DFT results

1. NiSi (Pnma, No. 62), arsenic–oxygen pair, where arsenic replaces silicon and oxygen is displaced from the center of a vacant nickel site,, MnP-type lattice, 96-site simulation cell, pair at r = 2.91 Å, nominal site separation 2.26 Å, coordination shells share no host atoms, 3 Si around O: r²SCAN shortest O-Si distance 1.75 Å, displacement of O off the lattice site 1.13 Å